Calculated properties

When the (11-20) surface of TaFeB4 (P6/mmm) (7.7 Å film) is calculated with hybrid DFT (HSE06) (remark: doubtful: the cells may be in different spin or electronic states, so their differences needn't come from the stated change), the E_vac − EF is 4.6 eV. When a nanosheet of Hf2TaTe6 (No. 12) (1-layer) is calculated with BEEF-vdW, the E_vac − EF is 4.8 eV. We ran DFT (LDA) on a (100) slab of Ag7Al (No. 139) (4.0 Å thick) and found that its E_vac − EF is 4.6 eV. When a (11-20) slab of Sr2PdAl (No. 160) (13.1 Å thick) is calculated with DFT (PBEsol), the E_vac − EF is 2.9 eV. We ran DFT (PBEsol) on a (100) film of Co3Si (about 8 Å thick, with Rh for the outermost Co) and found that its E_vac − EF is 5.0 eV. When a (100) slab of MnB (No. 63) (8.7 Å thick) is calculated with DFT (LDA), the E_vac − EF is 4.7 eV. We ran hybrid DFT (HSE06) on a (001) slab of Pd4Cu3Sn2 (No. 12) (15.9 Å thick) and found that its E_vac − EF is 4.3 eV. When a (010) slab of Nb8Fe (No. 69) (14.5 Å thick) is calculated with HISS, the E_vac − EF is 3.9 eV. We ran rev-vdW-DF2 on a (110) slab of MgHf2Zr (No. 99) (8.8 Å thick) and found that its E_vac − EF is 3.9 eV. We ran hybrid DFT (HSE06) on a (100) film of ScGeTe (about 10 Å thick (on the ordered crystal's own axes), with S for the outermost Te) and found that its E_vac − EF is 4.2 eV. We ran DFT (PBEsol) on a (001) slab of ScNbGe (No. 139) (7.4 Å thick) and found that its E_vac − EF is 3.0 eV. When the (010) surface of Ni5Al (Pmmn) (11.1 Å film) is calculated with DFT (LDA), the E_vac − EF is 4.3 eV.